r2SCAN + spin-orbit coupling run on ordered SrZr0.2Ti0.8O3 [Cmmm] finished: SOC-induced valence-band spin splitting = 0.00 meV, valence-band spin-splitting strength αv = 0.00 eV Å, conduction band spin-splitting energy = 0.00 meV, CB spin-splitting coefficient α = 0.00 eV Å
r2SCAN + spin-orbit coupling run on C6H10CdN4O8S2 [P2_1/c] finished: SOC-induced valence-band spin splitting = 0.00 meV, valence-band spin-splitting strength αv = 0.00 eV Å, conduction band spin-splitting energy = 0.00 meV, CB spin-splitting coefficient α = 0.00 eV Å